Calculated properties

| Formula | Case | Theory | Remark | O 1s XPS binding energy shift (initial-state approximation) referenced to the mean of all O sites in the defect-free film [eV] | Initial-state chemical shift of the O 1s XPS binding energy from the same atom's defect-free value [eV] |
|---|---|---|---|---|---|
| a-InGaZnO4 model prepared by cooling at 270 K/ps | O atom (bonded to 1 In and 2 Ga; 2.72 Å from the defect) at interstitial H (charge -1; as H on metal; nearest metals Ga at 1.6 Å, Zn at 3.0 Å, In at 3.0 Å, Zn at 3.1 Å and Ga at 3.2 Å) | r²SCAN | not checked against measurements; a learned potential made the glass; usually not the lowest form at this charge; includes a lasting rearrangement of the glass; without the cell's charged background, about 0.2 eV higher per unit of positive charge; with the core hole its sign may differ | -0.53 | -0.11 |